Calculated properties

When Rh(111) with adsorbed CH₂ and no other surface species or termination layer (molecular adsorbate, areal density 1.01 nm⁻²) is calculated with rev-vdW-DF2 (remark: at best metastable, as a reacted form is lower in r2SCAN+rVV10), the shortest bond from adsorbate C to surface Rh is 2.01 Å.